PBE+D3(BJ) predicts that monoclinic ZnSiO3 in C2/m has an electron effective mass of 0.37 electron masses. rSCAN gives tetragonal LiInO2 in I41/amd (under 20 GPa pressure) an electron effective mass of 0.36 electron masses. GLLB-SC predicts that orthorhombic GeO in Cmc21 has an electron effective mass of 0.42 electron masses. mBJ gives trigonal YLuAl2O6 in P-3m1 (+1.6% equibiaxial strain in (10-10), other strain components zero) an electron effective mass of 0.45 electron masses. r2SCAN+D3(BJ)-ATM gives trigonal In5ScN6 in P31m (using the In5AlN6 cell parameters) an electron effective mass of 0.17 electron masses. PW91 gives orthorhombic LiGaHf2O6 in Pmm2 an electron effective mass of 0.61 electron masses. r2SCAN+D3(BJ)-ATM predicts that rhombohedral ZnCdC2O6 in R-3 has an electron effective mass of 0.72 electron masses. LAK predicts that trigonal AlInGa2O6 in P-3m1 has an electron effective mass of 0.29 electron masses. r²SCAN gives orthorhombic Pb3ZrSn2O9 in Pmm2 an electron effective mass of 0.41 electron masses. LDA gives tetragonal Ba2HfSi2O8 in P4bm an electron effective mass of 0.49 electron masses. PBE gives rhombohedral Zn2SnGeO6 in R3 ([0001] axis strained uniaxially by +2%) an electron effective mass of 0.21 electron masses. r2SCAN+D3(BJ) predicts that BiSbBr in Cm (remark: doubtful: the gap is so narrow that the bands may be inverted) has an electron effective mass of 0.32 electron masses.